DFT results

formula & symmetry & method & remark & result \\
\hline
Al6CoIr5 & Cmmm, orthorhombic & DFT-r2SCAN & - & magnetization M 0.06 μB per atom \\
TiNbCN & P3m1 & rSCAN & doubtful: it includes the strain energy of another functional's geometry & E_f -0.91 eV atom⁻¹ \\